DFT results

| formula | symmetry | case | theory | remark | result |
|---|---|---|---|---|---|
| Sc₄InAl₃N₈ | C2/m | -0.5% uniaxial deformation along [100] | PET-OMat-S (machine-learned potential) | - | average volume per atom 10.6 Å³/atom |
| Si9Ge3N16 | P1 | - | optB86b-vdW | doubtful: it includes the strain energy of another functional's geometry | formation enthalpy -0.95 eV atom⁻¹ |